Q: What does harmonic transition-state theory on RPBE//rev-vdW-DF2 give for the reaction Zr(CH3)Cp2Cl* → ZrCp2Cl* + CH3* on Al-terminated D023-ZrAl3(110) (remark: only an estimate, as no saddle converged)?
A: The log₁₀ of the forward rate constant kf (s⁻¹) at 200 °C is 6.7, the log₁₀ of the forward rate constant kf (s⁻¹) at 300 °C is 7.7, the log₁₀ of the forward rate constant kf (s⁻¹) at 400 °C is 8.4 and the log10 of the backward rate constant in site⁻¹ s⁻¹ at 300 °C and unit coverages is 3.4.

Task: estimate the r²SCAN result for an O vacancy with added F near the interface of amorphous Al2O3 on amorphous SiO2 (5.2 Å into the amorphous Al2O3 from interface 1) (remark: one site in one model; not checked against measurements).
Answer: Eb(F) referenced to F interstitial 5.1 Å inside a-Al₂O₃, bound > 0, EF = EC of a-Al₂O₃ -0.39 eV